DFT results

When a neutral Sn$_{\mathrm{Na}}$ center (site 2 of 2) in Na$_2$CdSnCl$_6$ (R3) (supercell of 30 atoms) is calculated with r2SCAN+D3(BJ) (remark: doubtful: the cell isn't fully relaxed), the total magnetic moment per cell is 1 μB and the largest on-site spin moment is 0.299 μB.
We ran r²SCAN on a Ge$_{\mathrm{Al}}$ center in cuprous tetrachloroaluminate (CuAlCl$_4$) (I$\bar{4}$) (1/5 substitution) and found that its total magnetic moment per cell is 1 μB and its largest on-site spin moment is 0.154 μB.
We ran GGA-PBEsol on Ge substituting for As in Sr3As2 (C2/m) (1 in 14) (remark: doubtful: the moment doesn't fit the electron count, so bands are partly filled on this k-mesh) and found that its total magnetic moment per cell is 1.25 μB and its largest on-site spin moment is 0.456 μB.
When a neutral Co vacancy in MnCoPt6 (P4/mmm) (32-atom cell) is calculated with r²SCAN (remark: not the ground state; doubtful), the total magnetic moment per cell is 28.8 μB.
We ran GGA-PBEsol on a neutral V$_{\mathrm{O}}$ center in Ca$_2$LaFeO$_6$ (R$\bar{3}$) (supercell of 40 atoms) (remark: not the ground state) and found that its total magnetic moment per cell is 12 μB and its largest on-site spin moment is 2.881 μB.
When a P$_{\mathrm{S}}$ center in MgAg$_2$GeS$_4$ (I$\bar{4}$) (1/16 substitution) is calculated with MS0, the total magnetic moment per cell is 0.998 μB and the largest on-site spin moment is 0.237 μB.
When a neutral V$_{\mathrm{Se}}$ center (site 3 of 5) in Sn$_3$GeS$_3$Se$_5$ (P3m1) (supercell of 48 atoms) is calculated with r2SCAN+rVV10 (remark: doubtful), the total magnetic moment per cell is 0.125 μB and the largest on-site spin moment is 0.020 μB.
We ran rMS-RPBEl on a neutral V$_{\mathrm{Cl}}$ center in caesium hexachloroantimonate (CsSbCl$_6$) (R$\bar{3}$) (supercell of 32 atoms) and found that its total magnetic moment per cell is 1.004 μB and its largest on-site spin moment is 0.203 μB.
We ran r²SCAN on a Cr$_{\mathrm{Bi}}$ center in bismuth orthogermanate (Bi$_4$Ge$_3$O$_{12}$) (I$\bar{4}$3d) (1/8 substitution) and found that its total magnetic moment per cell is 3 μB and its largest on-site spin moment is 2.504 μB.
We ran GGA-PBEsol on a neutral Cl vacancy defect in LuSb2O4Cl (P4/mmm) (32 atoms per supercell) (remark: doubtful) and found that its total magnetic moment per cell is 0.096 μB and its largest on-site spin moment is 0.002 μB.
When Mn substituting for Zn in CdZnTe2 (P-4m2) (1 in 8) is calculated with r2SCAN+rVV10, the total magnetic moment per cell is 5 μB and the largest on-site spin moment is 4.487 μB.
We ran r2SCAN+D3(BJ) on a Sr$_{\mathrm{Ta}}$ center in wolframite-type gallium orthotantalate (1/4 substitution) and found that its total magnetic moment per cell is 3 μB and its largest on-site spin moment is 0.580 μB.
We ran r²SCAN on a Ta$_{\mathrm{Mn}}$ center in τ-manganese aluminum (P4/mmm) (1/16 substitution) (remark: doubtful) and found that its total magnetic moment per cell is 40.92 μB.
When a neutral V$_{\mathrm{Si}}$ center in CdSnSiO$_5$ (C2/c) (supercell of 48 atoms) is calculated with rev-vdW-DF2, the total magnetic moment per cell is 2 μB and the largest on-site spin moment is 0.393 μB.
We ran r2SCAN+rVV10 on As substituting for S (site 1 of 2) in SnC2N2S2 (P-1) (1 in 8) and found that its total magnetic moment per cell is 1 μB and its largest on-site spin moment is 0.185 μB.
When a Ti$_{\mathrm{V}}$ center in aluminium orthovanadate (AlVO$_4$) (F$\bar{4}$3m) (12.5% Ti substitution) is calculated with mBEEF, the total magnetic moment per cell is 1 μB and the largest on-site spin moment is 0.165 μB.
When a neutral Li-on-Se antisite (3-fold site) in Cs2Li2ThSe4 (C2/m) (27-atom cell) is calculated with r²SCAN, the total magnetic moment per cell is 1 μB and the largest on-site spin moment is 0.279 μB.
We ran GGA-PBEsol on neutral interstitial I in ThCs2Br5I (I4mm) (36 atoms per supercell) and found that its total magnetic moment per cell is 1 μB and its largest on-site spin moment is 0.478 μB.
We ran GGA-PBEsol on a Si$_{\mathrm{Sb}}$ center in Gd$_3$Cu$_3$Sb$_4$ (I$\bar{4}$3d) (1/16 substitution) (remark: doubtful) and found that its total magnetic moment per cell is 83.26 μB and its largest on-site spin moment is 6.942 μB.
When N substituting for O in Cs4RuO4 (I4/m) (1 in 16) is calculated with r2SCAN+D3(BJ)-ATM (remark: not the ground state), the total magnetic moment per cell is 7 μB and the largest on-site spin moment is 1.152 μB.
We ran BEEF-vdW on a Zn$_{\mathrm{Zr}}$ center in zirconium(IV) silicate (ZrSiO$_4$) (I4$_1$/amd) (1/6 substitution) (remark: doubtful: the moment doesn't fit the electron count, so bands are partly filled on this k-mesh) and found that its total magnetic moment per cell is 1.786 μB and its largest on-site spin moment is 0.152 μB.
We ran GGA-PBEsol on a neutral At-on-Cd antisite in a sheet of CdAt2 (36-atom cell) and found that its total magnetic moment per cell is 3 μB and its largest on-site spin moment is 0.962 μB.
We ran GGA-PBEsol on a neutral V$_{\mathrm{Ga}}$ center in gallium orthoniobate (GaNbO$_4$) (I4$_1$md) (supercell of 36 atoms) (remark: doubtful: the moment doesn't fit the electron count, so bands are partly filled on this k-mesh) and found that its total magnetic moment per cell is 2.763 μB and its largest on-site spin moment is 0.780 μB.
We ran SCAN+rVV10 on a neutral Li$_{\mathrm{i}}$ center in MnB$_2$TiO$_6$ (R$\bar{3}$) (supercell of 40 atoms) and found that its total magnetic moment per cell is 21 μB and its largest on-site spin moment is 4.520 μB.